Computed values

formula & space group & method & remark & result \\
\hline
Ba2WS5 & I4mm, tetragonal & r2SCAN+rVV10 & - & Ba 5p electron count per atom (filled states) 6.0; DOS-weighted average of E − E_VBM over occupied Ba 5p states -12.44 eV; W 5d electron count per atom (filled states) 4.6; S 3p electron count per atom (filled states) 4.8; DOS-weighted average of E − E_VBM over occupied S 3p states -2.35 eV \\
BaIn2Bi2 & P63/mmc, hexagonal & r2SCAN+rVV10 & - & absolute value of eQV_zz/h at the indium nucleus 175 MHz; highest-frequency In NQR line 29.2 MHz; V_zz(Bi) -28.4 ×10²¹ V/m²; asymmetry parameter η of the Bi EFG tensor 0.00; absolute value of eQV_zz/h at the bismuth nucleus 290 MHz; highest-frequency Bi NQR line 48.3 MHz \\
NbNi2Zn & P4/mmm, tetragonal & r²SCAN & - & plasma energy 5.36 eV; r.m.s. Fermi speed 5.06 ×10⁵ m/s; interconnect figure of merit ρλ 9.41 ×10⁻¹⁶ Ω m²; ħω_p,min 4.71 eV; highest plasma frequency ω_p in any direction 5.66 eV; product of resistivity and electron mean free path along the most favourable axis 8.19 ×10⁻¹⁶ Ω m² \\
BaAgInBi2 & I-4m2, tetragonal & r2SCAN+rVV10 & - & real part of the dielectric constant at a wavelength of 633 nm 15; ε″(633 nm) 16 \\
Ca2ZrTiN4 & P2/m, monoclinic & r²SCAN & - & mean Bader effective charge Q_B of Ca 1.42 e; mean Bader effective charge Q_B of Zr 2.31 e; mean Bader effective charge Q_B of Ti 2.06 e; mean Bader effective charge Q_B of N -1.80 e \\
SrRhCu & C2/m, monoclinic & r²SCAN & - & V_zz(Sr) -7.69 ×10²¹ V/m²; asymmetry parameter η of the Sr EFG tensor 0.63; absolute value of eQV_zz/h at the strontium nucleus 56.7 MHz; highest-frequency Sr NQR line 9.14 MHz; V_zz(Rh) -3.13 ×10²¹ V/m²; asymmetry parameter η of the Rh EFG tensor 0.62 \\
LaPdAl2 & Cmcm, orthorhombic & r²SCAN & - & Al 3p electron count per atom (filled states) 2.1; centroid of the occupied Al 3p PDOS (E_F = 0) -2.26 eV \\
BaLa2Co & R-3m, rhombohedral & r²SCAN & elastically unstable & single-crystal elastic constant C11 34.0 GPa; single-crystal elastic constant C12 20.1 GPa; single-crystal elastic constant C13 9.6 GPa; single-crystal elastic constant C33 31.0 GPa; single-crystal elastic constant C44 2.1 GPa; single-crystal elastic constant C14 4.5 GPa \\
PdCrTaO6 & P42nm, tetragonal & r2SCAN+U shifted to the HSE06 gap & - & theoretical E_onset − E_g 0.27 eV; photon energy at which the direct absorption coefficient reaches 10 μm⁻¹ 2.84 eV; direct contribution to the absorption coefficient at 589 nm 0.87 per μm; maximum theoretical PV efficiency for a 0.5-micrometer-thick absorber (direct absorption only) 16.4 % \\
Ir2PdZn8 & Immm, orthorhombic & r²SCAN & - & ρλ along the worst axis 30.1 ×10⁻¹⁶ Ω m² \\
TiTa2NbC4 & P2/m & r²SCAN & - & ρλ along the worst axis 9.51 ×10⁻¹⁶ Ω m² \\
BaSr2Al5 & P63/mmc, hexagonal & r²SCAN & - & color coordinate L* 78; redness (a*) 0.00; b* (CIELAB color) 3; metric chroma C*_ab 3 \\